First-principles data

LDA gives rhombohedral TaO2 (R-3m, no. 166) a DOS near EF (about ±0.2 eV) of 0.799 states/eV per atom.
PBEsol gives orthorhombic Mo3PtB4 (Pmmm, no. 47) a DOS near EF (about ±0.2 eV) of 0.484 states/eV per atom.
LDA (VWN) predicts that tetragonal Fe6SnSi (P4/mmm, no. 123) (ferromagnetically ordered) has a DOS near EF (about ±0.2 eV) of 0.863 states/eV per atom, a spin polarization P close to the Fermi level of -24.99 % and a maximum local spin moment of 2.565 Bohr magnetons.
PBEsol predicts that BaCdBiCl (P4/nmm) has a DOS near EF (about ±0.2 eV) of 0.064 states/eV per atom, a Voigt–Reuss–Hill shear modulus of 12.99 GPa, an E_Hill of 34.42 GPa, a C11 of 65.06 GPa, a C12 of 24.20 GPa and a C13 of 22.57 GPa.
PBEsol gives hexagonal Hf3Ni3Ge2Si (P-62m, no. 189) ((10-10)-plane biaxial strain: +1.2%) a DOS near EF (about ±0.2 eV) of 0.505 states/eV per atom, an elastic strain energy of 3.452 meV atom⁻¹ and an average of the two in-plane principal stresses (tension taken as positive) of 3.106 GPa.
PBEsol gives trigonal MoCr3Al2C2 (P3m1, no. 156) ((10-10)-plane biaxial strain: -0.5%) a DOS near EF (about ±0.2 eV) of 0.738 states/eV per atom, an elastic strain energy of 0.772 meV atom⁻¹ and an average of the two in-plane principal stresses (tension taken as positive) of -2.245 GPa.
PBEsol gives L12 NbCo3 (Pm-3m) (+1.6% uniaxial strain along [001], other dimensions held) a DOS near EF (about ±0.2 eV) of 0.971 states/eV per atom, an average Fermi velocity of 2.625 10⁵ m/s, an elastic strain energy of 3.614 meV atom⁻¹ and an applied uniaxial stress (σ > 0 for tension) of 6.180 GPa.
MS0 gives TaVMoGa4 (I-4m2) (remark: doubtful: the average over energy may be far from the value at the Fermi level itself, and can even change the other way) a DOS near EF (about ±0.2 eV) of 0.641 states/eV per atom.
BLYP predicts that Hf2S (P63/mmc) (remark: doubtful) has a DOS near EF (about ±0.2 eV) of 0.462 states/eV per atom.
r²SCAN predicts that tetragonal ZrIr2Au (P4/mmm, no. 123) has a DOS near EF (about ±0.2 eV) of 0.734 states/eV per atom and an average Fermi velocity of 3.448 10⁵ m/s.
LAK predicts that tetragonal FeIr6Cu (P4/mmm, no. 123) has a DOS near EF (about ±0.2 eV) of 0.876 states/eV per atom, a spin polarization P close to the Fermi level of -7.40 % and a maximum local spin moment of 3.334 Bohr magnetons.
r2SCAN+D3(BJ)-ATM gives TiZnGa (P63/mmc) a DOS near EF (about ±0.2 eV) of 0.434 states/eV per atom.
r²SCAN gives Ta2W3N5 (Amm2) (+2% biaxial strain in the (001) plane, other dimensions held) a DOS near EF (about ±0.2 eV) of 0.412 states/eV per atom, an elastic strain energy of 23.05 meV atom⁻¹ and an average of the two in-plane principal stresses (tension taken as positive) of 17.03 GPa.
r²SCAN gives tetragonal Ti3Mn2Pd (P4/mmm, no. 123) a DOS near EF (about ±0.2 eV) of 0.317 states/eV per atom.
r²SCAN gives orthorhombic TaCr2BC (Pmc21, no. 26) (in the unit cell of TaMo2BC) a DOS near EF (about ±0.2 eV) of 0.620 states/eV per atom, a spin polarization P close to the Fermi level of 40.75 % and a maximum local spin moment of 1.705 Bohr magnetons.
PBEsol predicts that tetragonal Ti2Co (I4/mmm, no. 139) (uniaxial [110] strain of -1.2%) has a DOS near EF (about ±0.2 eV) of 0.877 states/eV per atom, an average Fermi velocity of 2.731 10⁵ m/s, a spin polarization P close to the Fermi level of 5.70 %, a maximum local spin moment of 0.263 Bohr magnetons, an elastic strain energy of 1.036 meV atom⁻¹ and an applied uniaxial stress (σ > 0 for tension) of -2.049 GPa.
r²SCAN gives cubic TaFe4Hg (F-43m, no. 216) (in the unit cell of TaFe4Zn) a DOS near EF (about ±0.2 eV) of 0.597 states/eV per atom, a spin polarization P close to the Fermi level of -4.35 %, a Voigt–Reuss–Hill shear modulus of 113.7 GPa, an E_Hill of 291.2 GPa, a C11 of 346.0 GPa and a C12 of 159.3 GPa.
r²SCAN predicts that tetragonal NiAg8 (I4/mmm, no. 139) (strained +2.25% in shear between [001] and [100]) (remark: doubtful: the k-mesh, or the interpolation on it, may be too coarse) has a DOS near EF (about ±0.2 eV) of 0.317 states/eV per atom.
HSE06 gives PtAlIn (P4/nmm) a DOS near EF (about ±0.2 eV) of 0.338 states/eV per atom.
LDA gives an isolated sheet of Hf3TiTe8 a DOS near EF (about ±0.2 eV) of 0.320 states/eV per atom.
r²SCAN gives tetragonal Bi2FeScO6 (P4/mmm, no. 123) (remark: doubtful) a DOS near EF (about ±0.2 eV) of 0.387 states/eV per atom, a spin polarization P close to the Fermi level of -77.94 % and a maximum local spin moment of 1.848 Bohr magnetons.
r²SCAN gives cubic TiRhCoPb (F-43m, no. 216) (remark: not the ground state) a DOS near EF (about ±0.2 eV) of 0.203 states/eV per atom, an average Fermi velocity of 2.791 10⁵ m/s, a spin polarization P close to the Fermi level of 91.69 %, a Voigt–Reuss–Hill shear modulus of 49.96 GPa, an E_Hill of 136.0 GPa and a C11 of 199.7 GPa.
TM predicts that tetragonal RhCu5 (P4/mmm, no. 123) has a DOS near EF (about ±0.2 eV) of 0.680 states/eV per atom.
LDA predicts that monoclinic Sc4AsS4 (C2/m, no. 12) (uniaxial [100] strain of +1.5%) has a DOS near EF (about ±0.2 eV) of 0.272 states/eV per atom.